We ran MACE-MPA-0 (machine-learned potential) on tetragonal NbTaNa2O6 (P4/m) and found that its shear modulus (Hill average) is 100.6 GPa, its Young's modulus (Hill average) is 240.6 GPa, its elastic constant C11 is 213.2 GPa, its elastic constant C12 is 68.97 GPa, its elastic constant C13 is 64.78 GPa and its elastic constant C33 is 405.5 GPa.
When unstrained RuAl (B2, Pm-3m) is measured, the Young's modulus is 267 GPa. When cubic RuAl (ruthenium monoaluminide) (Pm-3m) (using the CoAl cell parameters) is calculated with SevenNet-0 (machine-learned potential), the shear modulus (Hill average) is 39.60 GPa, the Young's modulus (Hill average) is 115.3 GPa, the elastic constant C11 is 448.9 GPa, the elastic constant C12 is 420.2 GPa, the elastic constant C44 is 75.97 GPa and the Poisson's ratio (Hill average) is 0.455.
We ran PET-OMat-S (machine-learned potential) on tetragonal CrZrN2 (P4/mmm) and found that its shear modulus (Hill average) is 125.7 GPa, its Young's modulus (Hill average) is 312.2 GPa, its elastic constant C11 is 369.2 GPa, its elastic constant C12 is 124.6 GPa, its elastic constant C13 is 101.9 GPa and its elastic constant C33 is 420.6 GPa.
When orthorhombic HfZrO4 (hafnium zirconate) (Pmmn) is calculated with SevenNet-l3i5+D3(BJ) (machine-learned potential), the shear modulus (Hill average) is 57.45 GPa, the Young's modulus (Hill average) is 155.6 GPa, the Poisson's ratio (Hill average) is 0.354, the longitudinal speed of sound in a polycrystal is 5.566 km/s, the transverse speed of sound in a polycrystal is 2.647 km/s and the elastic Debye temperature is 395.5 K.